DFT results

## MoNi14Ge (P4/mmm), Pt substituting for Ni (site 4 of 5), 1 in 28
r2SCAN meta-GGA results
remark: doubtful: the average over energy may be far from the value at the Fermi level itself, and can even change the other way
degree of spin polarisation around E_F: -52.61 %

## Mo3VSe8 (Pmm2), neutral Se vacancy defect (site 2 of 4), supercell of 24 atoms
r2SCAN meta-GGA results
degree of spin polarisation around E_F: -10.68 %
net spin magnetic moment per cell: 1.714 μ_B
largest atomic spin magnetic moment: 1.257 μ_B

## NiCu (C2/m), (001) surface, 12.7 Å film
DFT (PBEsol) results
remark: doubtful
degree of spin polarisation around E_F: -21.51 %

## HfCoNiGa (F-43m), (110) surface, 4.2 Å film
r2SCAN meta-GGA results
degree of spin polarisation around E_F: 10.06 %
largest atomic spin magnetic moment: 1.234 μ_B

## Sr2TiRuO6 (Fm-3m)
DFT (PBEsol) results
degree of spin polarisation around E_F: -47.08 %
largest atomic spin magnetic moment: 1.143 μ_B

## LaIrCoO6 (P312), neutral Ir interstitial, 27-atom cell
r2SCAN meta-GGA results
degree of spin polarisation around E_F: -40.56 %
net spin magnetic moment per cell: 6 μ_B
largest atomic spin magnetic moment: 0.789 μ_B

## UNi4Sn (F-43m), Pb on the Sn site, 1 in every 4 substituted
DFT (PBEsol) results
degree of spin polarisation around E_F: 45.28 %
largest atomic spin magnetic moment: 1.035 μ_B

## AlB2-type HfB2 (P6/mmm), Fe substituting for Hf, 1 in 8
DFT (PBEsol) results
degree of spin polarisation around E_F: -9.75 %

## Cu2Ti3CrS8 (R-3m)
DFT-LDA results
remark: not the ground state; doubtful
degree of spin polarisation around E_F: -0.42 %

## Ti2Pd2In, (100) film, about 11 Å thick (on the ordered crystal's own axes), with Cu for the outermost Pd
r2SCAN meta-GGA results
degree of spin polarisation around E_F: 13.60 %
largest atomic spin magnetic moment: 1.173 μ_B

## TiMoWO9 (P4mm)
DFT (PBEsol) results
degree of spin polarisation around E_F: -43.60 %
largest atomic spin magnetic moment: 0.589 μ_B

## MnFe2PtNi2 (P4mm), (110)-oriented surface, thickness t = 5.6 Å
DFT (PBEsol) results
remark: not the ground state; doubtful
degree of spin polarisation around E_F: -40.31 %

## SrCuO2, (100) slab, roughly 9 Å in thickness, outermost Cu sites occupied by Co
optB88-vdW results
remark: doubtful
degree of spin polarisation around E_F: -53.00 %

## FePt4Ni3 (I4/mmm), (100) surface, 3.8 Å film
r2SCAN meta-GGA results
remark: doubtful
degree of spin polarisation around E_F: -59.34 %

## B2 VRu (Pm-3m), Ge substituting for V, 6.25% Ge
mBEEF results
degree of spin polarisation around E_F: 60.55 %
net spin magnetic moment per cell: 12.68 μ_B
largest atomic spin magnetic moment: 1.158 μ_B

## MnCo2Ge (Fm-3m), Re on the Mn site, 1 in every 8 substituted
DFT (PBEsol) results
remark: doubtful: the average over energy may be far from the value at the Fermi level itself, and can even change the other way
degree of spin polarisation around E_F: 42.96 %